{"formula": "Ag₂MgSnS₄", "sg": "No. 111", "xc": "r2SCAN", "electronic permittivity by r2SCAN": 5.96}
{"formula": "SrCa₃Sn₄O₁₂", "sg": "No. 6", "xc": "r2SCAN", "bulk modulus [GPa]": 165}
{"formula": "(100) PbAl₂Te₄ surface", "sg": "No. 125", "xc": "r2SCAN+rVV10", "ionization energy [eV]": 5.91}
{"formula": "Zr₂PS₂", "sg": "No. 166", "xc": "r2SCAN", "phonon-limited resistivity at 300 K along the best direction in r2SCAN [μΩ cm]": 71.43}
{"formula": "LiZr₂Rh₃", "sg": "No. 164", "xc": "r2SCAN", "net magnetic moment [μB/atom]": 0.00}
{"formula": "pilsenite (Bi₄Te₃)", "xc": "LDA", "shear modulus [GPa]": 26, "Young's modulus [GPa]": 64}
{"formula": "BaCu₆P₂", "sg": "No. 123", "xc": "r2SCAN", "formation energy [eV/atom]": -0.38}
{"formula": "Mg4CdSe5", "sg": "P3m1", "xc": "r2SCAN+rVV10", "computed band gap [eV]": 2.16}